First-principles data

rVV10 run on C2F4 (P2_1/c, #14), P = 1 GPa finished: lowest zone-centre optic mode frequency (negative when imaginary) = 65.27 1/cm
r2SCAN run on MnInSn (Pmmm, #47) finished: DOS within ~0.4 eV of E_F = 0.526 states/eV per atom, highest phonon frequency at q = 0 for the cell used in the calculation = 213.2 1/cm, maximum site-projected spin moment = 3.741 μB
rSCAN run on CaNiLiGa (R3m, #160) (remark: doubtful) finished: mean Fermi speed = 4.701 10⁵ m/s
HSE06 run on La6InAgZn4 (I4/mmm, #139), uniaxial strain ε = +1.2% along [001] finished: V/N = 28.0 Å³ per atom
HSE06 run on Sc4Se3STe2 (C2, #5), under biaxial strain of +2% in the (010) plane, other dimensions fixed finished: calculated smallest direct gap = 1.937 eV, total energy per atom referenced to zero strain = 9.077 meV per atom, average in-plane stress (tensile positive) = 2.621 GPa
r2SCAN run on MgCdZnS3 (Imm2) finished: lowest zone-centre optic mode frequency (negative when imaginary) = 60.20 1/cm, κ_l,avg (300 K) = 10.19 W/mK, average κ_L at room temperature (isotopically pure) = 10.56 W/mK
PBEsol run on MgGa2Al2 (I4/mmm) finished: E_form = -0.04 eV/atom
r2SCAN+D3(BJ) run on Ti2SnPtSe8 (P2/m, #10) finished: DOS within ~0.4 eV of E_F = 0.264 states/eV per atom, highest phonon frequency at q = 0 for the cell used in the calculation = 298.2 1/cm
r2SCAN run on Ag8CuNi (Cmmm) finished: lattice parameter along the a axis = 4.047 Å, lattice parameter b = 19.57 Å, unit cell dimension c = 4.032 Å, ρ = 10.24 g/cm^3, mean nearest-neighbour (NN) spacing = 2.741 Å, min. Cu–1NN distance = 2.666 Å
PBEsol run on NbAu5 (Cmmm, #65), uniaxial strain ε = -0.8% along [001] finished: V/N = 17.1 Å³ per atom
HSE06 run on Pb2Sb2O7 (C2/m, #12), at the lattice parameters of Ca2Sb2O7 finished: lowest zone-centre optic mode frequency (negative when imaginary) = -110.5 1/cm
PBEsol run on Li3TaO4 (C2/m), -2% biaxial strain in the (001) plane (remark: without LO-TO splitting) finished: top zone-centre optical mode = 745 1/cm
WC run on Cs2PdTe2 (Immm, #71) finished: V/N = 37.0 Å³ per atom
MACE-MPA-0 (machine-learned potential) run on Y4HfZrN6 (C2/m, #12) finished: E_form = -1.78 eV/atom
PBEsol run on Rh3Zn (P4/mmm) finished: room-temperature resistivity = 10.5 μΩ-cm
r2SCAN run on ScCu4In (F-43m, #216) (remark: without LO-TO splitting) finished: top zone-centre optical mode = 305 1/cm
MACE-MPA-0 (machine-learned potential) run on MgRuGe2O6 (C2/m) (remark: without LO-TO splitting) finished: top zone-centre optical mode = 651 1/cm
r2SCAN run on NaAgCdGeSe4 (I-4, #82), uniaxial ε_[100] = +1%, ε_⊥ = 0 finished: total energy per atom referenced to zero strain = 0.493 meV per atom, uniaxial normal stress (compression negative) = 0.573 GPa
LDA run on In4AlPAs4 (Imm2, #44) finished: E_form = -0.26 eV/atom
PET-OMAD-S (machine-learned potential) run on BeCdGe2P4 (I-4, #82) finished: compression modulus = 79 GPa
RPA@r2SCAN run on B19 WIr finished: E_form = -0.31 eV/atom
PET-OMat-S (machine-learned potential) run on Cu7Ga (Fm-3m, #225) finished: G_VRH = 45.06 GPa, Young's modulus E in the Hill approximation = 121.5 GPa, elastic tensor component C11 = 164.8 GPa, elastic tensor component C12 = 118.0 GPa, elastic tensor component C44 = 69.72 GPa, ν_VRH = 0.348
HSE12s run on Ti2PdAu (Fm-3m, #225), at the lattice parameters of Sc2PdAu finished: magnetization M = 0.83 μB/atom
r2SCAN+D3(BJ) run on SrHfV2O8 (P-3m1, #164) finished: V/N = 15.4 Å³ per atom